DFT results

AlCNSi (space group P3m1) was studied in derived from r2SCAN, and from the RPA on the lowest face (on RPBE's orbitals, with r2SCAN's relaxation), where its Griffith fracture toughness (RPA) equals 1.438 MPa √m.
Within derived from r2SCAN, and from the RPA on the lowest face (on RPBE's orbitals, with r2SCAN's relaxation), galena (PbS) (space group Fm-3m) is found to have a Griffith fracture toughness (RPA) of 0.258 MPa √m.
Within derived from r2SCAN+rVV10, and from the RPA on the lowest face (on RPBE's orbitals, with r2SCAN+rVV10's relaxation), K2NiF4-type barium orthoplumbate is found to have a Griffith fracture toughness (RPA) of 0.419 MPa √m.
Within derived from r2SCAN, and from the RPA on the lowest face (on RPBE's orbitals, with r2SCAN's relaxation), zinc blende gallium arsenide is found to have a Griffith fracture toughness (RPA) of 0.45 MPa √m.
Within derived from r2SCAN, and from the RPA on the lowest face (on RPBE's orbitals, with r2SCAN's relaxation), zinc blende ZnS is found to have a Griffith fracture toughness (RPA) of 0.337 MPa √m.
Within derived from r2SCAN, and from the RPA on the lowest face (on RPBE's orbitals, with r2SCAN's relaxation), antifluorite rubidium oxide (space group Fm-3m) is found to have a Griffith fracture toughness (RPA) of 0.118 MPa √m.
Within derived from r2SCAN, and from the RPA on the lowest face (on RPBE's orbitals, with r2SCAN's relaxation), the scandium tin hydride ScSnH (space group P-6m2) is found to have a Griffith fracture toughness (RPA) of 0.498 MPa √m.
cubic zinc selenide was studied in derived from r2SCAN, and from the RPA on the lowest face (on RPBE's orbitals, with r2SCAN's relaxation), where its Griffith fracture toughness (RPA) equals 0.28 MPa √m.